Within PW91, ordered In₀.₅Al₀.₅P in P-4m2 ((001)-plane biaxial strain: -0.8%) is found to have a strain energy of 0.990 meV atom⁻¹ and a mean in-plane stress σ∥ (positive = tensile) of -0.849 GPa.
ordered Si₀.₅Ge₀.₅ in Pm ((001)-plane biaxial strain: +2%) was studied in GGA-PBE (remark: doubtful), where its strain energy equals 9.775 meV atom⁻¹.
Within GGA-PBEsol, a two-dimensional structure of ordered W₀.₅Mo₀.₅Te₂ (biaxial strain ε∥ = +2%) is found to have a strain energy of 10.53 meV atom⁻¹ and a mean in-plane stress (σxx + σyy)/2 (negative in compression) of 2.387 N/m.
Nb₃MoS₇Se in P3m1 ((0001)-plane biaxial strain: +1%) was studied in PBE+D3(BJ), where its strain energy equals 2.470 meV atom⁻¹ and its mean in-plane stress σ∥ (positive = tensile) equals 2.316 GPa.
Within GGA-PBEsol, RhPd in R-3m ((0001) plane strained biaxially by +2.25%, remaining dimensions unchanged) (remark: doubtful) is found to have a strain energy of 23.12 meV atom⁻¹.
Na₈InHg₃Pb₄ in P-6m2 ((0001) plane strained biaxially by +3%, remaining dimensions unchanged) was studied in PBEsol+D3(BJ) (remark: doubtful: it includes the strain energy of another functional's geometry), where its strain energy equals 42.26 meV atom⁻¹.
Within SevenNet-0+D3(BJ) (machine-learned potential), ordered MoSe₁.₅Te₀.₅ in P3m1 (+1% strain along the [11-20] axis, no transverse cell relaxation) is found to have a strain energy of 0.878 meV atom⁻¹ and an applied uniaxial stress (σ > 0 for tension) of 1.309 GPa.
Within GGA-PBE, ordered Zr₀.₂₅Ti₀.₇₅O₂ in P-4m2 ((110)-plane biaxial strain: -3.6%) is found to have a strain energy of 21.25 meV atom⁻¹ and a mean in-plane stress σ∥ (positive = tensile) of -7.533 GPa.
Within rigid-ion Morse (force field), cubic perovskite barium titanium oxide (+3% strain along the [111] axis, no transverse cell relaxation) is found to have a strain energy of 11.52 meV atom⁻¹ and an applied uniaxial stress (σ > 0 for tension) of 9.355 GPa.
Within PET-OMat-S (machine-learned potential), alpha2-Ti₃Ga ((0001)-plane biaxial strain: +1.5%) is found to have a strain energy of 3.461 meV atom⁻¹ and a mean in-plane stress σ∥ (positive = tensile) of 2.683 GPa.
PbSi₅N₈ in R-3m ((0001)-plane biaxial strain: +4.5%) was studied in GGA-PBE, where its strain energy equals 64.70 meV atom⁻¹ and its mean in-plane stress σ∥ (positive = tensile) equals 22.09 GPa.
bismuth(III) telluride (Bi₂Te₃) in R-3m ((0001) plane strained biaxially by +2%, remaining dimensions unchanged) was studied in GFN1-xTB (tight binding), where its strain energy equals 9.063 meV atom⁻¹ and its mean in-plane stress σ∥ (positive = tensile) equals 2.210 GPa.
Within EAM (force field), bcc Fe in Im-3m (+2.4% uniaxial strain along [001]) is found to have a strain energy of 2.966 meV atom⁻¹ and an applied uniaxial stress (σ > 0 for tension) of 3.546 GPa.
Within GGA-PBE, KLaZr₂O₆ in Pmma ((001)-plane biaxial strain: -0.75%) is found to have a strain energy of 1.486 meV atom⁻¹ and a mean in-plane stress σ∥ (positive = tensile) of -2.103 GPa.
ordered WS₁.₅Se₀.₅ in P3m1 ((0001)-plane biaxial strain: -1%) was studied in PET-OMAD-S+D3(BJ) (machine-learned potential), where its strain energy equals 3.356 meV atom⁻¹ and its mean in-plane stress σ∥ (positive = tensile) equals -3.197 GPa.
Within rigid-ion Morse (force field), ordered Mg₀.₅Zn₀.₅O in Cm ((010)-plane biaxial strain: -1%) is found to have a strain energy of 0.882 meV atom⁻¹ and a mean in-plane stress σ∥ (positive = tensile) of -1.167 GPa.
ordered ZnSe₀.₅Te₀.₅ in P2 ((100) plane strained biaxially by +2.4%, remaining dimensions unchanged) was studied in MACE-MPA-0 (machine-learned potential), where its strain energy equals 11.30 meV atom⁻¹ and its mean in-plane stress σ∥ (positive = tensile) equals 2.989 GPa.
ordered InP₀.₅As₀.₅ in Cm ((001)-plane biaxial strain: -0.8%) was studied in CHGNet 0.3.0 (machine-learned potential), where its strain energy equals 0.353 meV atom⁻¹ and its mean in-plane stress σ∥ (positive = tensile) equals -0.226 GPa.
Within MACE-MPA-0 (machine-learned potential), ordered In₁.₅Al₀.₅O₃ in R3 ((10-10)-plane biaxial strain: +2.4%) is found to have a strain energy of 11.01 meV atom⁻¹ and a mean in-plane stress σ∥ (positive = tensile) of 6.022 GPa.
Within MACE-MPA-0 (machine-learned potential), B6N5P in Cm (-1.2% biaxial strain in the (001) plane) is found to have a strain energy of 3.442 meV atom⁻¹ and a mean in-plane stress σ∥ (positive = tensile) of -6.673 GPa.
RuCoNiSi₆ in Imm2 ((001) plane strained biaxially by +1%, remaining dimensions unchanged) was studied in PET-OMat-S (machine-learned potential), where its strain energy equals 3.114 meV atom⁻¹ and its mean in-plane stress σ∥ (positive = tensile) equals 3.528 GPa.
Ga₅AlN₄As₂ in P3m1 (+2.25% shear, axes [0001] and [1-100]) was studied in GGA-PBEsol, where its strain energy equals 0.952 meV atom⁻¹ and its shearing stress equals 0.939 GPa.
CuBiS₂ in Pnma (uniaxial strain ∥ [100]: -3%) was studied in PET-OMAD-S (machine-learned potential), where its strain energy equals 4.317 meV atom⁻¹ and its applied uniaxial stress (σ > 0 for tension) equals -1.786 GPa.
BaSrTi2O6 in Cm (-1% biaxial strain in the (001) plane) was studied in GGA-PBEsol, where its strain energy equals 1.229 meV atom⁻¹ and its mean in-plane stress σ∥ (positive = tensile) equals -1.870 GPa.
ordered Ge₀.₇₅Si₀.₂₅ in R3m ((10-10) plane strained biaxially by -3%, remaining dimensions unchanged) was studied in Tersoff (force field), where its strain energy equals 26.56 meV atom⁻¹ and its mean in-plane stress σ∥ (positive = tensile) equals -6.926 GPa.
ordered PtGe₀.₅Si₀.₅ in Pmn2₁ ((010)-plane biaxial strain: +1%) was studied in SevenNet-l3i5 (machine-learned potential), where its strain energy equals 1.081 meV atom⁻¹ and its mean in-plane stress σ∥ (positive = tensile) equals 1.145 GPa.
GeSi₁₃ in R3m ((0001) plane strained biaxially by +2%, remaining dimensions unchanged) was studied in PET-OMAD-S (machine-learned potential), where its strain energy equals 10.30 meV atom⁻¹ and its mean in-plane stress σ∥ (positive = tensile) equals 3.923 GPa.
InGaPAs in R3m ((0001)-plane biaxial strain: +1%) was studied in PET-OMat-S (machine-learned potential), where its strain energy equals 2.086 meV atom⁻¹ and its mean in-plane stress σ∥ (positive = tensile) equals 1.306 GPa.
Ni₆GaBi in Pmm2 ((010)-plane biaxial strain: +3%) was studied in GGA-PBE, where its strain energy equals 15.48 meV atom⁻¹ and its mean in-plane stress σ∥ (positive = tensile) equals 6.596 GPa.
ordered Hf₀.₅Zr₀.₅O₂ in Pmmn (uniaxial strain ∥ [100]: +0.5%) was studied in PET-OMat-S+D3(BJ) (machine-learned potential), where its strain energy equals 0.226 meV atom⁻¹ and its applied uniaxial stress (σ > 0 for tension) equals 1.245 GPa.
AlInGa2O6 in P-3m1 (+1% biaxial strain in the (0001) plane, other dimensions held) was studied in GGA-PBEsol, where its strain energy equals 2.823 meV atom⁻¹ and its mean in-plane stress σ∥ (positive = tensile) equals 4.590 GPa.
Within PET-OMAD-S+D3(BJ) (machine-learned potential), Li₂TaNbO₆ in R3 (uniaxial strain ∥ [1-100]: +3%) is found to have a strain energy of 5.231 meV atom⁻¹ and an applied uniaxial stress (σ > 0 for tension) of 5.294 GPa.